AuSnBi (space group P-43m, no. 215)
functional: GGA-PBEsol
E_f: -0.1 eV per atom

Ta7Fe6 (space group R-3m)
functional: r²SCAN
crystallographic density D_x: 13.78 g cm⁻³
average nearest-neighbor distance: 2.586 Å
lattice parameter along the a axis: 4.938 Å
unit-cell parameter c: 27.41 Å
⟨d⟩ from the Fe site to its 12 NNs: 2.704 Å

Re5Ga (space group Cmmm)
functional: LDA
electronic density of states near the Fermi level (within about 0.2 eV): 0.955 states/eV per atom

Hf₃Zr₃GeSi₂ (space group P-62m, no. 189)
functional: GGA-PBEsol
remark: doubtful
electronic density of states near the Fermi level (within about 0.2 eV): 0.588 states/eV per atom

NbW2Al6 (space group C222)
functional: GGA-PBEsol
volume: 16 Å³/atom

TcPt₃O₆ (space group Cmmm, no. 65), ε_biax = +1.5% in the (010) plane
functional: PET-MAD-S 1.6 (machine-learned potential)
remark: doubtful: it relaxed to a cell whose proportions differ from the given one's by over 8%
strain energy per atom: 5.650 meV/atom
average in-plane stress (tensile positive): 5.329 GPa

Nb₃Pd (space group Pm-3n, no. 223)
functional: TM
volume: 17 Å³/atom

Sc₄ZrN₅ (space group I4/m, no. 87), ε_biax = +1% in the (100) plane
functional: PET-MAD-S 1.6 (machine-learned potential)
strain energy per atom: 3.308 meV/atom
average in-plane stress (tensile positive): 4.576 GPa